At the HSE06 (partly with r2SCAN force constants) + T-matrix level, a vacancy on In's site in wurtzite InN (space group P63mc) (charge -3) (remark: not checked against measurements; the defect's scattering is probably a little low; a charged defect's resonance can depend on the cell's size; a lower structure may have been missed; this charge state may not be the stable one) shows a lowest phonon resonance frequency (sharp or broad resonance) in the scattering phase shifts of 2.5 THz. According to PBEsol (partly with r2SCAN force constants) + T-matrix, the As_{P} defect in zinc blende boron phosphide (space group No. 216) (zero net charge) (remark: not checked against measurements) has a lowest phonon resonance frequency (sharp or broad resonance) in the scattering phase shifts of 5.9 THz. At the PBEsol (partly with r2SCAN force constants) + T-matrix level, the Re_{C} defect in cubic diamond (carbon) (q = -1) (remark: not checked against measurements; from a small supercell, whose images affect the defect strongly) shows a lowest phonon resonance frequency (sharp or broad resonance) in the scattering phase shifts of 4.7 THz. According to PBEsol (partly with r2SCAN force constants) + T-matrix, the Rh_{C} defect in 4H-silicon carbide (4H, C(k) site, q = +1) (remark: not checked against measurements; the defect's scattering is probably a little low; a charged defect's resonance can depend on the cell's size; from a small supercell, whose images affect the defect strongly) has a lowest phonon resonance frequency (sharp or broad resonance) in the scattering phase shifts of 2.4 THz. At the r2SCAN + T-matrix level, B on Zn's site in wurtzite ZnO (space group P63mc) (charge +1) (remark: not checked against measurements; the defect's scattering is probably a little low; a charged defect's resonance can depend on the cell's size) shows a lowest phonon resonance frequency (sharp or broad resonance) in the scattering phase shifts of 4.7 THz. According to PBEsol (partly with r2SCAN force constants) + T-matrix, the Zr_{Ge} defect in zinc blende GeSi (ordered cell, q = 0, Zr relaxed off-site) (remark: not checked against measurements; from a small supercell, whose images affect the defect strongly; the real, disordered material conducts heat much less well) has a lowest phonon resonance frequency (sharp or broad resonance) in the scattering phase shifts of 2.1 THz. According to r2SCAN + T-matrix, the O_{i} defect in gallium arsenide (GaAs) (zero net charge) (remark: not checked against measurements; rough, as an atom is too loosely held to be harmonic; its structure depends on the supercell's size) has a lowest phonon resonance frequency (sharp or broad resonance) in the scattering phase shifts of 0.68 THz. At the HSE06 (partly with r2SCAN force constants) + T-matrix level, the Sr_{Zn} defect in indium gallium zinc oxide (ZnInGaO4) (space group No. 160) (ordered host, defect in charge state 0) (remark: not checked against measurements; the real, disordered material conducts heat much less well) shows a lowest phonon resonance frequency (sharp or broad resonance) in the scattering phase shifts of 2.2 THz. At the HSE06 (partly with r2SCAN force constants) + T-matrix level, the O_{i} defect in aluminum nitride (AlN) (zero net charge) (remark: not checked against measurements) shows a lowest phonon resonance frequency (sharp or broad resonance) in the scattering phase shifts of 5.0 THz. According to PBEsol (partly with r2SCAN force constants) + T-matrix, the Sb_{Mg} defect in magnesium oxide (MgO) (q = +3) (remark: not checked against measurements; the defect's scattering is probably a little low; a charged defect's resonance can depend on the cell's size) has a lowest phonon resonance frequency (sharp or broad resonance) in the scattering phase shifts of 4.9 THz. At the r2SCAN + T-matrix level, the Mn_{Al} defect in alpha-alumina (q = -1, spin state 2S = 5) (remark: not checked against measurements; the defect's scattering is probably a little low; a charged defect's resonance can depend on the cell's size; leaves out scattering by the defect's spin or reorientation) shows a lowest phonon resonance frequency (sharp or broad resonance) in the scattering phase shifts of 5.2 THz. At the r2SCAN + T-matrix level, the La_{Sn} defect in rutile tin dioxide (q = -1) (remark: not checked against measurements; the defect's scattering is probably a little low; a charged defect's resonance can depend on the cell's size) shows a lowest phonon resonance frequency (sharp or broad resonance) in the scattering phase shifts of 1.1 THz.